Computed values

Ag2FeF5 (Immm, No. 71) / r2SCAN+U and HSE06 / low-frequency dielectric constant 8.4
SrAl2O(BO3)2 (R32, No. 155) / r²SCAN / low-frequency dielectric constant 5.3
ordered Cd0.2Zn0.8Te0.8S0.2 (Imm2, No. 44) / r2SCAN and r2SCAN+rVV10 / low-frequency dielectric constant 10.3
Gd3BiO7 (Cmcm, No. 63) / r2SCAN and HSE06 / low-frequency dielectric constant 22.6
CdBeSe2 (I-42d, No. 122) / r²SCAN / low-frequency dielectric constant 9.5
ordered Ge0.5Si0.5 (Pmma, No. 51) / r²SCAN / low-frequency dielectric constant 13.4
SrEr2S4 (Pnma, No. 62) / r²SCAN / low-frequency dielectric constant 15.2
K2NaAlAs2 (Ibam) / r2SCAN and r2SCAN+rVV10 / low-frequency dielectric constant 10.1